Calculated properties

## Si0.5Ge0.5(100)-(2×1), with one H on each dimer atom, then modified (H replaced by F: 1.6 per nm²), recoil ejection of SiF from the surface, kick along the outward normal to the group SiF as a whole, which has 1 Si-Si and 2 Si-Ge bonds to the surface and whose Si lies 1.55 Å below the highest atom, 1.22 nm² cell at 0 K
DFT-r2SCAN results
length of its Si-Si bond to the surface (before the kick): 2.34 Å
⟨d(Si-Ge)⟩ to the surface before the kick: 2.42 Å
intra-group Si-F bond length in the unkicked structure: 1.62 Å
total Bader charge of the group before recoil: 0.14 e